DFT results

| compound | space group | case | method | remark | result |
|---|---|---|---|---|---|
| ZnHf2 | #139 | - | r2SCAN+rVV10 | - | net magnetization 0.00 μB/atom |
| TlGaSe2 | I4/mcm | - | r²SCAN | - | net magnetization 0.00 μB/atom |
| AuRh2Ce | #123 | - | r²SCAN | - | volume per atom 17.4 Å³ per atom |
| Al2CuS4 | #227 | - | r²SCAN | - | shear modulus of elasticity 35 GPa; modulus of elasticity 94 GPa |
| La2NBr2 | #166 | - | r2SCAN+rVV10 | - | volume per atom 26.2 Å³ per atom |
| Pt40Fe15As | #1 | - | r²SCAN | - | ΔHf -0.22 eV atom⁻¹ |
| Zr3As | #86 | (211) surface plane | r²SCAN | - | surface energy 1.76 J m⁻² |
| InCdAgSe3 | #122 | - | r2SCAN+rVV10 | - | density ρ 5.69 g/cm^3; ΔE vs. competing phases 3 meV atom⁻¹; atomisation energy per atom 3.11 eV atom⁻¹ |
| Sn2BeMgAs4 | #82 | Ni at an interstitial site (Ni_i) | r2SCAN+rVV10, against HSE06's band edges | - | donor level below the CBM 1.01 eV; depth of the defect's deepest level from the nearer band edge 0.26 eV |
| GaSbO4 | Cmmm | - | GGA-PBEsol | - | bulk modulus B 194 GPa |
| Nb3Se2 | #139 | (001) surface plane, slab: large | learned potential, on a structure that it relaxed and DFT didn't | - | MLIP adsorption energy of H (MLIP-relaxed structure, no DFT relaxation) 0.55 eV |
| C40 CrSi2 | P6222 | (0001) surface, atoms: as cut | r2SCAN+rVV10 | - | ionisation potential from a semi-local functional 4.13 eV; EA (semi-local DFT) 3.55 eV |
| CdAu4Pd7 | #2 | - | r²SCAN | - | calculated bandgap energy 0.00 eV |
| Al2MgSi2 | #164 | - | r²SCAN | - | calculated bandgap energy 0.00 eV |
| Al2MgSe4 | #166 | - | r2SCAN+rVV10 | - | E_exf per unit area 14.7 meV Å⁻² |
| SnPdHo | #189 | (10-10) surface plane | r²SCAN | - | surface energy 1.29 J m⁻² |
| ZnPrGe | #194 | (10-14) surface plane | r²SCAN | on (10−14), with the saddle 0.09 eV below the gas | activation barrier Ea for dissociative adsorption of NH3(g) calculated with the r2SCAN functional 0.00 eV |
| MoMg3N4 | #31 | - | a search for surface states (r2SCAN) | may differ on a face or cut of like energy | calculated extension of empty surface states into the gap from the conduction band edge 0.17 eV; calculated extent of occupied surface states into the band gap 0.33 eV; calculated total extent of surface states into the band gap 0.51 eV |
| Sr6YGa(BO3)6 | R-3 | (3-2-12) surface | r²SCAN | about 0.3 eV more on a face of like energy | EA (semi-local DFT) 0.88 eV; ionisation potential from a semi-local functional 6.29 eV |
| FeCo2Al4 | I4/mmm | (101) surface | r²SCAN | on the FeCoAl2 side of (101), nearest to Co | activation barrier Ea for dissociative adsorption of H2(g) calculated with the r2SCAN functional 0.041 eV; ETS(H2 dissociation, r²SCAN) 0.04 eV |
| Ta3GaO9 | #51 | - | HSE | - | net magnetization 0.00 μB/atom |
| BiK3Te3 | #198 | (210) surface plane | r²SCAN | - | surface energy 0.24 J m⁻² |
| ZnWF6 | R-3 | - | r²SCAN | - | volume per atom 13.2 Å³ per atom |
| Ti2TcRh | Fm-3m | - | r²SCAN | - | ΔHf -0.81 eV atom⁻¹ |